Calculated properties

Formula & Symmetry & Method & Remark & E$_{mix}$ (ref. AuInSn and AuInSb, both Amm2) [meV atom⁻¹] \\
\hline
Au$_2$In$_2$SnSb & Amm2 & PBEsol & doubtful & 6.242 \\